Computed values

According to r2SCAN, a (110)-oriented surface of SrMoF$_{6}$ (Fm$\bar{3}$m, no. 225) (film thickness 9.2 Å) has a mean nearest-neighbour (NN) spacing of 2.001 Å, a film thickness (nucleus to nucleus) of 8.774 Å and a separation of the closest pair of atoms of 1.863 Å. According to r2SCAN, a (10$\bar{1}$0)-oriented surface of ZrNiAuAl (P$\bar{3}$m1, no. 164) (film thickness 3.7 Å) has a mean nearest-neighbour (NN) spacing of 2.486 Å, a film thickness (nucleus to nucleus) of 2.888 Å and a separation of the closest pair of atoms of 2.353 Å. At the PBEsol level, a (10$\bar{1}$1) slab of Ta$_{2}$W$_{3}$Mo$_{2}$ (around 11 Å in thickness, indices relative to the ordered structure's axes, outermost Ta exchanged for Ti) shows a mean nearest-neighbour (NN) spacing of 2.631 Å, a vertical distance between the top and bottom atoms of 10.43 Å and a substituent–host nearest-neighbor distance in the film of 2.525 Å. At the r²SCAN+D3(BJ) level, a 2D form of CdSnSeTe (R3m, no. 160) (number of layers: 3) shows a mean nearest-neighbour (NN) spacing of 2.760 Å, a vertical distance between the top and bottom atoms of 21.59 Å and a mean interlayer distance of 8.211 Å. According to PBEsol, the (100) surface of Li2SrGeS4 (I-42m) (13.0 Å film) has a mean nearest-neighbour (NN) spacing of 2.364 Å, a film thickness (nucleus to nucleus) of 12.56 Å and a separation of the closest pair of atoms of 2.189 Å. According to rVV10, a sheet of TiSnSe4 (C2/m) (1 layer) has a mean nearest-neighbour (NN) spacing of 2.632 Å, a vertical distance between the top and bottom atoms of 3.196 Å, a lattice parameter a of 3.675 Å and a lattice parameter b of 6.688 Å. At the PBEsol level, a (010) slab of CaPtGa$_{2}$ (around 10 angstroms thick, outermost calcium swapped out for strontium) shows a mean nearest-neighbour (NN) spacing of 2.682 Å, a vertical distance between the top and bottom atoms of 8.981 Å and a substituent–host nearest-neighbor distance in the film of 3.174 Å. At the r2SCAN level, a (11$\bar{2}$0)-oriented surface of VNiGa (P6$_{3}$/mmc, no. 194) (film thickness 8.2 Å) shows a mean nearest-neighbour (NN) spacing of 2.439 Å, a film thickness (nucleus to nucleus) of 6.635 Å and a separation of the closest pair of atoms of 2.331 Å. According to r2SCAN, the (110) surface of Hf4RuZn3 (P4/mmm) (11.5 Å film) has a mean nearest-neighbour (NN) spacing of 2.784 Å, a film thickness (nucleus to nucleus) of 9.537 Å and a separation of the closest pair of atoms of 2.635 Å. At the HSE06+D3 level, a 2D form of GeSSe (Pmm2, no. 25) (number of layers: 2) shows a mean nearest-neighbour (NN) spacing of 2.282 Å, a vertical distance between the top and bottom atoms of 8.957 Å and a mean interlayer distance of 6.048 Å. At the r2SCAN level, a (010)-oriented surface of Y$_{2}$PdGe (Amm2, no. 38) (film thickness 11.6 Å) shows a mean nearest-neighbour (NN) spacing of 2.807 Å, a film thickness (nucleus to nucleus) of 9.894 Å and a separation of the closest pair of atoms of 2.536 Å. At the r2SCAN level, the (11-20) surface of WMoCr (P3m1) (8.6 Å film) shows a mean nearest-neighbour (NN) spacing of 2.555 Å, a film thickness (nucleus to nucleus) of 6.492 Å and a separation of the closest pair of atoms of 2.496 Å. According to PBEsol, the (010) surface of Ni3Cu (C2/m) (6.2 Å film) has a mean nearest-neighbour (NN) spacing of 2.374 Å, a film thickness (nucleus to nucleus) of 4.925 Å and a separation of the closest pair of atoms of 2.341 Å. At the PBEsol level, a (010) film of MnB4 (about 11 Å thick, with C for the outermost B) shows a mean nearest-neighbour (NN) spacing of 1.717 Å, a vertical distance between the top and bottom atoms of 9.665 Å and a substituent–host nearest-neighbor distance in the film of 1.508 Å. According to r2SCAN, a (10$\bar{1}$0)-oriented surface of Hf$_{2}$ZrC$_{2}$N (P$\bar{3}$m1, no. 164) (film thickness 11.3 Å) has a mean nearest-neighbour (NN) spacing of 2.180 Å, a film thickness (nucleus to nucleus) of 9.968 Å and a separation of the closest pair of atoms of 2.055 Å. According to r2SCAN, the (110) surface of CaHfNi2 (P4/mmm) (6.8 Å film) has a mean nearest-neighbour (NN) spacing of 2.654 Å, a film thickness (nucleus to nucleus) of 5.349 Å and a separation of the closest pair of atoms of 2.481 Å. According to PBEsol, a (001)-oriented surface of ScAu$_{8}$Ga$_{2}$ (P$\bar{1}$, no. 2) (film thickness 14.8 Å) has a mean nearest-neighbour (NN) spacing of 2.669 Å, a film thickness (nucleus to nucleus) of 13.49 Å and a separation of the closest pair of atoms of 2.585 Å. According to r2SCAN, a (100)-oriented surface of BaMgAgGe$_{2}$ (I$\bar{4}$m2, no. 119) (film thickness 6.8 Å) has a mean nearest-neighbour (NN) spacing of 2.755 Å, a film thickness (nucleus to nucleus) of 4.856 Å and a separation of the closest pair of atoms of 2.449 Å. According to r2SCAN, a (110)-oriented surface of Ti$_{3}$RhZn$_{2}$ (P4mm, no. 99) (film thickness 6.6 Å) has a mean nearest-neighbour (NN) spacing of 2.602 Å, a film thickness (nucleus to nucleus) of 4.997 Å and a separation of the closest pair of atoms of 2.483 Å. According to r2SCAN, the (0001) surface of Au2Sb (P63/mmc) (12.8 Å film) has a mean nearest-neighbour (NN) spacing of 2.753 Å, a film thickness (nucleus to nucleus) of 11.77 Å and a separation of the closest pair of atoms of 2.728 Å. According to PBEsol, the (110) surface of MnRhCoGa (F-43m) (6.2 Å film) has a mean nearest-neighbour (NN) spacing of 2.450 Å, a film thickness (nucleus to nucleus) of 4.346 Å and a separation of the closest pair of atoms of 2.355 Å. At the PBEsol level, a (010)-oriented surface of Sr$_{2}$ZnGa$_{2}$ (C2/m, no. 12) (film thickness 9.4 Å) shows a mean nearest-neighbour (NN) spacing of 2.809 Å, a film thickness (nucleus to nucleus) of 7.265 Å and a separation of the closest pair of atoms of 2.408 Å. According to r2SCAN, the (10-10) surface of PdNiF6 (R-3) (5.7 Å film) has a mean nearest-neighbour (NN) spacing of 1.844 Å, a film thickness (nucleus to nucleus) of 6.188 Å and a separation of the closest pair of atoms of 1.724 Å. According to HSE06+D3, a 2D form of TiS$_{2}$ (P6$_{3}$mc, no. 186) (number of layers: 5) has a mean nearest-neighbour (NN) spacing of 2.407 Å, a vertical distance between the top and bottom atoms of 26.82 Å and a mean interlayer distance of 6.004 Å.